Simulation summary

crystal; symmetry; system; method; density of states N(E) averaged over approximately E_F ± 0.2 eV [states/eV per atom]; spin polarization near E_F [%]; maximum spin magnetic moment on a single atom [μB]; experiment
tetragonal manganese gallium germanide MnGaGe; P4/nmm; -3.6% biaxial strain in the (100) plane; MS-PBEl; 0.357; -11.34; 1.977; unstrained MnGaGe (Cu2Sb type, P4/nmm): ordered moment 1.66 μB (for Mn, M(I) site)